formula	case	functional	remark	result
amorphous SiO$_2$ surface with an OH density of 4.1 nm⁻²	reaction [C2H3O2]* + RuCpEt(CO)2 → [C2H3O2]Ru(C5H5)Et(CO)* + CO (RuCpEt(CO)2 = dicarbonyl(cyclopentadienyl)(ethyl)ruthenium) at a full inhibitor layer of acetic acid (bound by AcOH + OH* → C2H3O2* + H2O; 3.4 per nm²), less one molecule per cell,, 10 Pa gas pressure, 1.45 nm² cell	transition-state theory on rev-vdW-DF2//r2SCAN+rVV10	not checked against measurements; an unconfirmed saddle; one patch of a glass that a learned potential made; the slab has a lower form; with estimated vibrations	log10(k/s⁻¹) from the adsorbed state at 250 °C -9.8
amorphous HfO$_2$ surface with an OH density of 6.7 nm⁻²	reaction O-H* + HfCpCl3 → O-Hf(C5H5)Cl2* + HCl (HfCpCl3 = trichloro(cyclopentadienyl)hafnium) at a full inhibitor layer of aniline (bound by aniline + OH* → C6H6N* + H2O; 4.2 per nm²), 10 Pa gas pressure, 1.19 nm² cell	transition-state theory on HSE06-D3(BJ)//r2SCAN+rVV10	not checked against measurements; a higher saddle may lie on the way; from a constrained structure, not a true saddle; one patch of a glass that a learned potential made; the products lie above the transition state; with estimated vibrations	log10(k/s⁻¹) from the adsorbed state at 250 °C -13.6
bare Ru(0001)	reaction Ru(tmm)(CO)3 → Ru(tmm)(CO)2* + CO* (Ru(tmm)(CO)3 = tricarbonyl(trimethylenemethane)ruthenium) at a full inhibitor layer of 1,3-diisopropylimidazol-2-ylidene (bound by IiPr → C9H15N2* + ½ H2; 1.9 per nm²), less one molecule per cell,, 1.57 nm² cell, gas at 10 Pa	transition-state theory on rev-vdW-DF2//r2SCAN+rVV10	not checked against measurements; a higher saddle may lie on the way; with estimated vibrations	log10(k/s⁻¹) from the adsorbed state at 250 °C 12.1
a-MoO$_3$ surface (4.1 OH nm⁻²) representing the native oxide of molybdenum	reaction [C5H4N]H* + MoO2Cl2 → [C5H4N]MoO2Cl* + HCl at a full inhibitor layer of pyridine (bound by pyridine → C5H4N* + H*; 2.0 per nm²), 10 Pa gas pressure, 1.46 nm² cell	transition-state theory on optB88-vdW//r2SCAN+rVV10	not checked against measurements; a structure isn't fully relaxed; from a constrained structure, not a true saddle; its electronic state is in doubt; one patch of a glass that a learned potential made; with estimated vibrations	log10(k/s⁻¹) from the adsorbed state at 400 °C 3.3
hydroxyl-covered wurtzite ZnO(0001) (bridging OH coverage 5.6 nm⁻²)	reaction HfCl4 → HfCl3* + Cl* at a full inhibitor layer of (dimethylamino)trimethylsilane (bound by SiMe3(NMe2) + H* → SiC3H9* + C2H7N; 2.8 per nm²), less one molecule per cell,, 10 Pa gas pressure, 1.44 nm² cell	transition-state theory on ωB97M-V//r2SCAN+rVV10	not checked against measurements; the polar slab has an unscreened field; with estimated vibrations	log10(k/s⁻¹) from the adsorbed state at 250 °C 6.9
bare copper(111)	reaction Ru(tmm)(CO)3 → Ru(tmm)(CO)2* + CO* (Ru(tmm)(CO)3 = tricarbonyl(trimethylenemethane)ruthenium) at a full inhibitor layer of iodoethane (bound by EtI → C2H5* + I*; 2.7 per nm²), 10 Pa gas pressure, 1.48 nm² cell	transition-state theory on optB88-vdW//r2SCAN+rVV10	not checked against measurements; from a constrained structure, not a true saddle; with estimated vibrations	log10(k/s⁻¹) from the adsorbed state at 250 °C -0.5; log10(k_−1/s⁻¹) for the reverse step at 250 °C 4.7; log10 of the forward rate per site in s⁻¹ at 250 °C, ignoring the reverse reaction -9.8
hydroxylated m-ZrO$_2$(-111), bridging OH coverage 4.5 nm⁻²	reaction O-H* + Ru(cymene)(chd) → O-Ru(chd)(cymene·H)* (Ru(cymene)(chd) = (1,3-cyclohexadiene)(p-cymene)ruthenium), 10 Pa gas pressure, 1.33 nm² cell	transition-state theory on optB88-vdW//r2SCAN+rVV10	r2SCAN+rVV10 missed its lab check on sticking probabilities; a lower path may exist; with estimated vibrations	log10(k/s⁻¹) from the adsorbed state at 250 °C -0.9
amorphous Al2O3 with 7.2 OH per nm², carrying the product of O-H* + CoCp(CO)2 → O-Co(CO)2* + CpH	reaction Co(CO)2* + H2 → CoH(CO)2* + H* (with that H on an atom that held the fragment), 1.11 nm² cell, gas at 10 Pa	transition-state theory on rev-vdW-DF2//r2SCAN+rVV10	not checked against measurements; one patch of a glass that a learned potential made; the slab has a lower form; with estimated vibrations	log10(k/s⁻¹) from the adsorbed state at 250 °C 2.7
bare W(110)	reaction MoCl5 → MoCl4* + Cl* at a full inhibitor layer of (dimethylamino)dimethyl(3,3,3-trifluoropropyl)silane (bound by SiMe2(C2H4CF3)(NMe2) → SiC6H13NF3* + CH3*; 1.3 per nm²), less one molecule per cell,, 1.48 nm² cell, gas at 10 Pa	transition-state theory on optB88-vdW//r2SCAN+rVV10	not checked against measurements; a higher saddle may lie on the way; an unconfirmed saddle; with estimated vibrations	log10(k/s⁻¹) from the adsorbed state at 400 °C 12.0
amorphous InGaZnO$_4$ surface with an OH density of 6.9 nm⁻²	reaction O-[C3H9Si]* + HfCl4 → O-HfCl3* + [C3H9Si]Cl at a full inhibitor layer of (dimethylamino)trimethylsilane (bound by SiMe3(NMe2) + H* → SiC3H9* + C2H7N; 3.4 per nm²), less one molecule per cell,, 10 Pa gas pressure, 1.16 nm² cell	transition-state theory on rev-vdW-DF2//r2SCAN+rVV10	not checked against measurements; one patch of a glass that a learned potential made; the slab has a lower form; with estimated vibrations	log10(k/s⁻¹) from the adsorbed state at 250 °C 0.3
pristine TiN(100)	reaction [C2H5S]* + Ru(tmm)(CO)3 → [C2H5S]Ru(tmm)(CO)2* + CO (Ru(tmm)(CO)3 = tricarbonyl(trimethylenemethane)ruthenium) at a full inhibitor layer of diethyl sulfide (bound by Et2S → C2H5S* + C2H5*; 2.2 per nm²), less one molecule per cell,, 10 Pa gas pressure, 1.78 nm² cell	transition-state theory on optB88-vdW//r2SCAN+rVV10	not checked against measurements; a spectator ligand has slipped on or left its metal; an unconfirmed saddle; the top may be a constrained point on the way into the layer; with estimated vibrations	log10(k/s⁻¹) from the adsorbed state at 250 °C -2.3
native cobalt oxide, modelled as wurtzite CoO(0001) with 5.7 bridging OH/nm²	reaction [C6H5N]H* + MoO2Cl2 → [C6H5N]MoOCl2(OH)* at a full inhibitor layer of aniline (bound by aniline + OH* → C6H6N* + H2O; 3.6 per nm²), 10 Pa gas pressure, 1.40 nm² cell	transition-state theory on rev-vdW-DF2//r2SCAN+rVV10	not checked against measurements; an unconfirmed saddle; its electronic state is in doubt; this method nearly closes the oxide's gap; with estimated vibrations	log10(k/s⁻¹) from the adsorbed state at 400 °C -4.3
amorphous Si3N4 with 4.3 NH2 and 4.3 NH per nm²	reaction N-H* + Ru(EtCp)2 → N-Ru(EtCp)* + EtCpH (Ru(EtCp)2 = bis(ethylcyclopentadienyl)ruthenium) at a full inhibitor layer of 1,2-ethanedithiol (bound by ethanedithiol + NH2* → C2H5S2* + NH3; 3.4 per nm²), less one molecule per cell,, 1.16 nm² cell, gas at 10 Pa	transition-state theory on rev-vdW-DF2//r2SCAN+rVV10	not checked against measurements; a lower path may exist; an unconfirmed saddle; its edge-sharing tetrahedra may be unusually reactive; one patch of a glass that a learned potential made; the reference layer relaxed to a lower form; the slab has a lower form; with estimated vibrations	log10(k/s⁻¹) from the adsorbed state at 250 °C -14.1